Computed values

Crystal	Symmetry	System	Theory	Remark	Result
HfZr2MoC4	R3m	(11-20) surface, 6.5 Å film	DFT-PBEsol	-	γ_surf 3.22 J m⁻²
Sr2ZrSnO6	P21/c	-	DFT-PBEsol	-	mean atomic volume 13.4 Å³/atom
Pt3Ni5GeSi3	Pm	neutral point defect Va_Pt (14-fold site), 24-site supercell, all Δμ = 0 relative to the elemental phases	DFT-PBEsol	doubtful: a label or description may not fit the structure that was computed	energy of formation 1.41 eV
La2CdZnAs2O2	P-4m2	point defect Se_O (site 1 of 2), site fraction 1/16	DFT-HSE06	-	theoretical width of the largest electronic gap close to E_F 1.636 eV; theoretical E_LUMO − E_HOMO 1.636 eV
SrMg6Ge2	P4/mmm	As substituting for Ge, 1 in 8	DFT-r2SCAN	-	cell length a 4.464 Å; lattice parameter c 10.42 Å; avg. dopant–NN distance (5 neighbors) 2.766 Å; change in cell volume per atom -0.001 %
Mo2Sb3	C2/m	point defect Cd_Sb (site 3 of 3), site fraction 1/18	optB88-vdW	doubtful: it includes the strain energy of another functional's geometry	substitution energy 0.34 eV
Ti3AlO	Cmcm	(110)-oriented surface, 11.6 Å thick film	WC	-	WF 2.94 eV
Ba3ZrTi2O9	Amm2	neutral point defect Zr_i, cell size N_atoms = 30	DFT-r2SCAN	doubtful: the moment doesn't fit the electron count, so bands are partly filled on this k-mesh	net μ_spin per cell 1.877 μ_B; maximum spin magnetic moment on a single atom 0.418 μ_B
TiPd2Au4	C2/m	-	DFT-r2SCAN	-	mean atomic volume 16.3 Å³/atom
CaAu2GaAl	-	(100) film, t ≈ 8 Å, outermost Al atoms replaced with In	DFT-HSE06	-	electronic density of states near the Fermi level (within about 0.2 eV) 0.431 states/eV per atom
SnSTe	P21/c	-	HSE06+D3(BJ)	-	strong-absorption edge at α = 10 × 10⁴ cm⁻¹ 2.327 eV; reflectance R at λ = 589 nm 28.61 %; index of refraction n for 589 nm light 3.287; imaginary refractive index (589 nm) 0.198; index of refraction n for 193 nm light 1.946; imaginary refractive index (193 nm) 1.924
Sc9Hf6As2N10	Cm	far configuration	BEEF-vdW	doubtful: it includes the strain energy of another functional's geometry	defect pairing energy (negative when pairing is favourable) -0.571 eV